Calculated properties

AuBiOTe (P4/nmm) by GGA-PBEsol -> average DOS within approximately ±0.2 eV of the Fermi level 0.064 states/eV per atom, Voigt–Reuss–Hill shear modulus 35.80 GPa, Hill-averaged Young's modulus 93.65 GPa, single-crystal elastic constant C11 139.1 GPa, single-crystal elastic constant C12 70.87 GPa, single-crystal elastic constant C13 56.79 GPa
dicopper antimonide (No. 194) by r²SCAN -> average DOS within approximately ±0.2 eV of the Fermi level 0.337 states/eV per atom, ħω_p (directional average) 7.597 eV, Drude plasma frequency for light polarized in the basal plane 7.515 eV, unscreened plasma frequency along c 7.757 eV, product of resistivity and electron mean free path, averaged over directions 9.091 10⁻¹⁶ Ω m², resistivity–mean free path product in the basal plane 9.256 10⁻¹⁶ Ω m²
Ta<sub>3</sub>TiC<sub>2</sub>Sn<sub>2</sub> (No. 156) by r²SCAN (remark: doubtful: the average over energy may be far from the value at the Fermi level itself, and can even change the other way) -> average DOS within approximately ±0.2 eV of the Fermi level 0.429 states/eV per atom
Zr<sub>3</sub>CN<sub>2</sub> (No. 71) by BEEF-vdW -> average DOS within approximately ±0.2 eV of the Fermi level 0.296 states/eV per atom
Ta<sub>2</sub>Al (No. 189) by GGA-PBEsol -> average DOS within approximately ±0.2 eV of the Fermi level 0.941 states/eV per atom
In4Bi (P-3m1), +1.6% uniaxial strain along [1-100] by GGA-PBEsol -> average DOS within approximately ±0.2 eV of the Fermi level 0.433 states/eV per atom, energy relative to the unstrained structure 0.748 meV atom⁻¹, longitudinal stress in uniaxial tension (+) or compression (−) 0.517 GPa
Sc<sub>3</sub>GaO (No. 221), on the lattice of Sc3AlO by GGA-PBEsol -> average DOS within approximately ±0.2 eV of the Fermi level 0.607 states/eV per atom
SrMgAg<sub>2</sub>In<sub>2</sub> (No. 164), +4.5% shear strain between [1-100] and [0001] by r²SCAN -> average DOS within approximately ±0.2 eV of the Fermi level 0.395 states/eV per atom, energy relative to the unstrained structure 2.644 meV atom⁻¹, tangential stress 0.787 GPa
LaOsGe<sub>3</sub> (No. 107) by PBEsol+SOC -> average DOS within approximately ±0.2 eV of the Fermi level 0.396 states/eV per atom
Zn3SSe2 (Immm) by HSE -> average DOS within approximately ±0.2 eV of the Fermi level 0.052 states/eV per atom
MgZr<sub>2</sub>Si (No. 123), on the lattice of MgZr2Ga by r²SCAN -> average DOS within approximately ±0.2 eV of the Fermi level 0.849 states/eV per atom, average Fermi velocity 3.689 10⁵ m/s, ħω_p (directional average) 4.723 eV, Drude plasma frequency for light polarized in the basal plane 4.860 eV, unscreened plasma frequency along c 4.435 eV, product of resistivity and electron mean free path, averaged over directions 10.29 10⁻¹⁶ Ω m²
RuPt2 (Immm) by r²SCAN -> average DOS within approximately ±0.2 eV of the Fermi level 1.499 states/eV per atom, average Fermi velocity 3.568 10⁵ m/s
Al<sub>4</sub>N<sub>2</sub>PAs (No. 160) by HISS -> average DOS within approximately ±0.2 eV of the Fermi level 0.025 states/eV per atom
CaZn2In (P4/mmm) by MS2 -> average DOS within approximately ±0.2 eV of the Fermi level 0.486 states/eV per atom
RbRaF<sub>6</sub> (No. 200), +2% uniaxial strain along [001] by GGA-PBEsol -> average DOS within approximately ±0.2 eV of the Fermi level 1.397 states/eV per atom, energy relative to the unstrained structure 0.744 meV atom⁻¹, longitudinal stress in uniaxial tension (+) or compression (−) 0.582 GPa
Tl<sub>4</sub>GeBi<sub>2</sub>S (No. 121) by GGA-PBEsol -> average DOS within approximately ±0.2 eV of the Fermi level 0.243 states/eV per atom